Simulation summary

tetragonal Cs2Ca2PAs (space group P4mm)
functional: HSE
bulk modulus B: 22 GPa